Simulation summary

a-Si₃N₄ slab terminated by NH₂ (4.3 nm⁻²) and NH (4.3 nm⁻²), reaction NH2* + ethanedithiol → C2H5S2* + NH3 (ethanedithiol = 1,2-ethanedithiol), 1.16 nm² cell by rev-vdW-DF2//r2SCAN+rVV10 (remark: not checked against measurements; its edge-sharing tetrahedra may be unusually reactive; one patch of a glass that a learned potential made; the slab has a lower form) → reaction energy (from the separated reactants to the adsorbed products) -0.72 eV, desorption energy of the gaseous product 0.49 eV
bare Mo(110), reaction MoO2Cl2 → MoO2Cl2* (between the inhibitors) at a full inhibitor layer of butanethiol (bound by BuSH → C4H9S* + ½ H2; 5.9 per nm²), less one molecule per cell,, 1.54 nm² cell by r2SCAN+rVV10 (remark: not checked against measurements; the top may be a constrained point on the way into the layer) → transition-state energy (relative to the separated reactants) -0.64 eV
bare TiN(100) slab, bis(ethylcyclopentadienyl)ruthenium adsorbed on a full inhibitor layer of iodoethane (bound by EtI → C2H5* + I*; 1.7 per nm²), 1.78 nm² cell by r2SCAN+rVV10 → shortest distance from the molecule's C to the surface's Ti 2.65 Å, height of the precursor's Ru above the undisturbed layer's top heavy atom 1.7 Å, net Bader charge of the adsorbed molecule 0.01 e
bare copper(100), reaction HfCp(NMe2)3 → C11H22HfN3* + H* (by C-H scission; HfCp(NMe2)3 = (cyclopentadienyl)tris(dimethylamido)hafnium), 1.01 nm² cell, gas at 10 Pa by transition-state theory on optB88-vdW//r2SCAN+rVV10 (remark: r2SCAN+rVV10 missed its lab check on sticking probabilities; crowded by its periodic images) → log10 of the reverse rate constant in s⁻¹ (250 °C) 6.8, log10 of the reaction probability per collision (250 °C) -7.5
unpassivated a-HfO₂ slab without adsorbates, MoO2Cl2 adsorbed on a full inhibitor layer of aniline (bound by aniline → C6H6N* + H*; 1.7 per nm²), 1.19 nm² cell by transition-state theory on HSE06-D3(BJ)//r2SCAN+rVV10 (remark: not checked against measurements; one patch of a glass that a learned potential made; with estimated vibrations) → Arrhenius activation energy of molecular desorption (400 °C) 1.69 eV, log10 of the rate constant of molecular desorption in s⁻¹ (250 °C) 0.7, log10 of the rate constant of molecular desorption in s⁻¹ (400 °C) 4.4, log10 of the rate constant of molecular desorption in s⁻¹ (550 °C) 6.7
OCH₃-functionalized α-cristobalite SiO₂(101) (4.9 groups nm⁻²), reaction OMe* + RuO4 → RuO4(OMe)* (bound by one of its O in the place of that OMe), 1.63 nm² cell, gas at 10 Pa by transition-state theory on r2SCAN+rVV10 (remark: this method missed its lab check on sticking probabilities; the product can fall back, so it assumes a further step that takes 1 s; with estimated vibrations) → log10 of the net rate per site in s⁻¹, ignoring competing reactions (150 °C) -21.1, log10 of the net rate per site in s⁻¹, ignoring competing reactions (250 °C) -19.6, log10 of the net rate per site in s⁻¹, ignoring competing reactions (350 °C) -18.7, log10 of the net rate per site in s⁻¹, ignoring competing reactions (450 °C) -17.9
bare ruthenium(0001), reaction C8H10N* + H2O → PhNMe2 + OH* at a full inhibitor layer of N,N-dimethylaniline (bound by PhNMe2 → C8H10N* + ½ H2; 1.9 per nm²), 1.57 nm² cell, gas at 10 Pa by transition-state theory on rev-vdW-DF2//r2SCAN+rVV10 (remark: r2SCAN+rVV10 missed its lab check on layers' densities and losses; a higher saddle may lie on the way; the loss may only thin the layer) → log10 of the net rate per site in s⁻¹, ignoring competing reactions (150 °C) -7.6, log10 of the net rate per site in s⁻¹, ignoring competing reactions (250 °C) -5.8, log10 of the net rate per site in s⁻¹, ignoring competing reactions (350 °C) -4.8, log10 of the net rate per site in s⁻¹, ignoring competing reactions (450 °C) -4.0
amorphous Al₂O₃ surface with an OH density of 7.2 nm⁻², reaction O-[C8H11O2Si]* + MoO2Cl2 → O-MoOCl2(O[C8H11O2Si])* at a full inhibitor layer of trimethoxy(phenyl)silane (bound by SiPh(OMe)3 + H* → SiC8H11O2* + CH4O; 1.8 per nm²), 1.11 nm² cell, gas at 10 Pa by transition-state theory on HSE06-D3(BJ)//r2SCAN+rVV10 (remark: not checked against measurements; a higher saddle may lie on the way; an unconfirmed saddle; one patch of a glass that a learned potential made; the product can fall back, so it assumes a further step that takes 1 s; the slab has a lower form; with estimated vibrations) → log10 of the net rate per site in s⁻¹, ignoring competing reactions (250 °C) -3.8, log10 of the net rate per site in s⁻¹, ignoring competing reactions (400 °C) -6.2, log10 of the net rate per site in s⁻¹, ignoring competing reactions (550 °C) -7.7
bare W(110), tris(tert-butoxy)(hydroxy)silane adsorbed on a full inhibitor layer of butanethiol (bound by BuSH → C4H9S* + ½ H2; 6.1 per nm²), less one molecule per cell,, 1.48 nm² cell by transition-state theory on r2SCAN+rVV10 (remark: not checked against measurements; the reference layer relaxed to a lower form; with estimated vibrations) → log10 of the rate constant of molecular desorption in s⁻¹ (150 °C) 12.1